DFT results

Calculations on the band of the bend of CH bonded to two O (mixed with the O-C stretch of CH bonded to two O; the higher in wavenumber of 2 such; one mode per cell) at the reacting site after the step O-HfCl3* + HCOOH → O-HfCl2(O2CH)* + HCl (earlier: HfCl4 binds at O-H and loses Cl as HCl) on hydroxylated (101) face of α-cristobalite SiO₂ with 4.9 OH nm⁻² present as single silanols (1.6 nm² cell) with r2SCAN+rVV10 (remark: not checked against measurements; the product may have lower forms) yield an infrared intensity (per cell, field normal to the surface) of 64 km/mol.
Calculations on the band of the wag of SiH2 bonded to two Ge (one mode per cell) at the reacting site before the step SiH2* → SiH* + H* (bridging neighbouring atoms of two dimers in one row (Ge and Ge)) on otherwise bare Si(001)-2×1 (2.4 nm² cell) with rev-vdW-DF2 (remark: not checked against measurements) yield an infrared intensity (per cell, field normal to the surface) of 0.0 km/mol.